Simulation summary

Compound	Space group	System	Functional	Remark	Number density of defects degrading the 300 K lattice thermal conductivity by 10% [per cm³]	Number density of defects degrading the 300 K lattice thermal conductivity by 50% [per cm³]
3C-SiC	F-43m	Pt on C's site, charge +2, no free-carrier scattering	PBEsol (partly with r2SCAN force constants) + T-matrix and Boltzmann transport	the same calculation in r2SCAN missed its lab check on dopants that give free carriers; the defect's scattering is probably a little low; from a small supercell, whose images affect the defect strongly	3.1e+18	4.2e+19